Simulation summary

Compound  Case  Method  Remark  Result
(101)-oriented α-cristobalite SiO2 with 4.9 single surface silanol groups per square nanometer  etch step (*CH2)Si(CH3)3 + HF(g) → *CH3 + SiF(CH3)3(g) (HF breaking the last Si-C back bond), lateral cell size: 1.63 nm²  RPBE//r2SCAN+rVV10  r2SCAN+rVV10 missed its lab check on barriers  E_act (adsorbed reactants → TS) 1.62 eV; E(TS) − E(separated reactants) 1.18 eV; E(TS) − E(adsorbed products) 2.81 eV
clean Ge(001)-(2×1)  reaction SbH3(g) → SbH2* + H* (dissociative adsorption; SbH2 goes to the Ge atom and H to the Sn atom) at neighbouring atoms of two dimers in one row (bare Ge and bare Sn), 2.56 nm² simulation cell  r2SCAN+rVV10  this method missed its lab check on barriers; a barrierless path may exist  barrier height referenced to the adsorbed state 0.42 eV; apparent activation energy (TS relative to the separated reactants) -0.38 eV; reverse barrier height E_b,rev 0.95 eV
β-Si3N4(0001) terminated with 6.0 NH2 and 6.0 NH groups per nm²  reaction Ga-N-H* + TiCl4 → Ga-N-TiCl3* + HCl (next cycle's ligand exchange; following N-H* + GaMe3 → N-GaMe2* + CH4 and then N-GaMe2* + NH3 → N-GaMe(NH2)* + CH4 and then N-GaMe(NH2)* + NH3 → N-Ga(NH2)2* + CH4; the grafted Ga is bonded to one N and one NH2 of the surface), computational cell spanning 1.50 nm^2  RPBE//r2SCAN+rVV10  r2SCAN+rVV10 missed its lab check on barriers; a higher saddle may lie on the way  E_act (adsorbed reactants → TS) 0.88 eV; ΔE‡ relative to separated reactants -0.01 eV; E(TS) − E(adsorbed products) 0.17 eV
otherwise H-covered diamond(001)-2×1  reaction Br* + H* → HBr(g) (recombinative desorption) at the two atoms of one dimer (C-Br and C-H), 1.01 nm² cell  RPBE//r2SCAN+rVV10  r2SCAN+rVV10 missed its lab check on barriers; a higher saddle may lie on the way; a lower path may exist; the products lie above the transition state; the saddle covers only part of the step; the saddle may be that of another motion; the surface rearranged as it relaxed  energy barrier 2.29 eV; overall activation energy, largest rise from any state to a later one, with desorption included 2.41 eV
otherwise H-covered Ge(001)-2×1  reaction I* + H* → HI(g) (recombinative desorption) at neighbouring atoms of two dimers in one row (Ge-I and Ge-H), 2.56 nm² cell  HSE06-D3(BJ)//r2SCAN+rVV10  r2SCAN+rVV10 missed its lab check on barriers; no saddle was found  energy barrier 2.78 eV
otherwise clean GaN(10-10), with one In atom in the nearest like top site that isn't bonded to the site  reaction CH3* + H* → CH4(g) (recombinative desorption) at two bonded surface atoms (Ga-CH3 and N-H), 1.32 nm² cell  RPBE//r2SCAN+rVV10  r2SCAN+rVV10 missed its lab check on barriers  energy barrier 2.36 eV; reverse activation barrier measured from the adsorbed final state 1.18 eV
tetragonal SrTiO3(001) exposing a bare TiO2 surface plane  etch step SOCl2(g) → 2 Cl (each on 1 Ti) + SO (on 2 O and 1 Ti) (SOCl2 breaking its S-Cl bond), in-plane supercell area: 1.21 nm2  r2SCAN+rVV10  not checked against measurements; no saddle was found  reaction barrier with respect to the path's starting point 0.00 eV
H-covered In0.5Ga0.5P(001)-2×2  reaction SiH4(g) + H* → SiH3* + H2(g) (exchange with a surface group; the molecule's H atom bonds to the surface group's H atom, and the rest of the molecule stays on the surface) at a surface P atom, one H on each dimer, 1.28 nm² cell  RPBE//r2SCAN+rVV10  not checked against measurements; one random arrangement of the alloy  barrier height referenced to the adsorbed state 1.26 eV; apparent activation energy (TS relative to the separated reactants) 1.43 eV; overall activation energy, largest rise from any state to a later one, with desorption included 1.43 eV